Computed values

PW91 predicts that Te2Se (space group P1) (remark: doubtful: it includes the strain energy of another functional's geometry) has a ΔE$_{mix}$ vs. P3121 Te and P3121 Se of -15.43 meV per atom. r2SCAN+rVV10+SOC gives TeSe11 (space group C2) (remark: doubtful: it includes the strain energy of another functional's geometry) a ΔE$_{mix}$ vs. P3121 Te and P3121 Se of 2.680 meV per atom.